Computed values

the reaction RhCl(PF₃)₂* + Si* → Rh(PF₃)₂* + SiCl* on the Rh(111) surface was studied in rev-vdW-DF2 (remark: the saddle is only one stage's, and another may be higher; DFT didn't follow the whole path), where its Rh-Cl bond length in the transition state (breaking bond) equals 2.41 Å, its Cl-Si separation at the saddle point for the nascent bond equals 2.50 Å, its magnitude of the imaginary vibrational wavenumber at the saddle point, slab kept rigid equals 87 cm^-1, its net charge on the adsorbate at the saddle point (Bader partitioning) equals 0.54 e and its change in forward activation energy on including zero-point energy equals -0.01 eV.